First-principles data

Be5STe4 (No. 160), (10-10) in-plane biaxial strain of +1% by HSEsol => computed minimum direct band gap 2.568 eV
Hf4Si3Ge (No. 6) by DFT (PBEsol) => mean atomic volume 17 Å³ per atom